{"compound": "C12H30O24Sm2", "space_group": "P-1, no. 2", "method": "r2SCAN+rVV10 shifted to the HSE06 gap", "remark": "4f levels left out", "energy at which direct absorption first reaches 1 per micrometre [eV]": 5.11, "calculated E_onset − E_g [eV]": 0.60, "energy at which direct absorption first reaches 10 per micrometre [eV]": 5.28, "α at 589 nm (direct transitions only) [per μm]": 0.00, "maximum theoretical PV efficiency for a 0.5-micrometer-thick absorber (direct absorption only) [%]": 0.0}